Computed values

Compound  Functional  Valence offset (film less substrate) [eV]  Conduction offset (film less substrate) [eV]
La₂GeI₂(0001) on a Si(111) substrate  r²SCAN+rVV10 with HSE06 band edges  0.109  -0.371